First-principles data

We ran HSE06 on Zn₃ZrTi₂N₆ (P31m) and found that its calculated VBM–CBM gap is 2.5 eV.